Computed values

At the RPBE//r2SCAN+rVV10 level, the reaction Hf(CF3COO)2* + F* + CF3COOH(g) → Hf(CF3COO)3* + HF(g) at a top Hf atom (originally bonded to 6 F; already out on the surface, 6.3 Å from its lattice site) on fluorine-terminated m-HfO2(-111) with a F surface density of 18.3 nm⁻² (in a rebuilt form of the surface, 1.31 nm² cell) (remark: not checked against measurements; includes a rearrangement of the surface; the surface has many rebuilt forms, and lower ones may exist; the surface is metastable, as it has a lower form) shows a reaction energy ΔE for taking up the ligand of 0.57 eV.
At the ωB97M-V//r2SCAN+rVV10 level, the reaction Zr* + F* + Hacnac(g) → Zr(acnac)* + HF(g) (acnac = 4-iminopent-2-en-2-olate) at the added Zr atom (originally bonded to 6 F) on β-ZrF4(100) with one added ZrF4 unit (1.54 nm² cell) (remark: not checked against measurements) shows a reaction energy ΔE for taking up the ligand of -0.82 eV.
At the rev-vdW-DF2//r2SCAN+rVV10 level, the reaction Al* + NMe3(g) → Al(NMe3)* at a top Al atom (originally bonded to 5 F) on surface site with coordination number 5 on α-AlF3(01-12) (1.92 nm² cell) (remark: not checked against measurements) shows a reaction energy ΔE for taking up the ligand of -1.60 eV.